Simulation summary

At the r2SCAN+rVV10 level, an IrAl(110)/Pca2_1-HfO2(001)/IrAl(110) heterostructure under short-circuit boundary conditions (8 cation planes thick, CsCl-type IrAl strained to fit the film, abrupt single-domain model, polarization counted from cubic fluorite, polarized from bottom to top, with one O moved from the film's outermost layer into the electrode at the bottom interface, one per 79 Å², neutral cell, planes counted from the interface that the polarization points away from) (remark: not checked against measurements) shows a local band energy relative to E_F in cation plane 1, with the defect minus without of -0.15 eV, a local band energy relative to E_F in cation plane 2, with the defect minus without of -0.15 eV, a local band energy relative to E_F in cation plane 3, with the defect minus without of -0.11 eV, a local band energy relative to E_F in cation plane 4, with the defect minus without of -0.08 eV, a local band energy relative to E_F in cation plane 5, with the defect minus without of -0.06 eV and a local band energy relative to E_F in cation plane 6, with the defect minus without of -0.03 eV.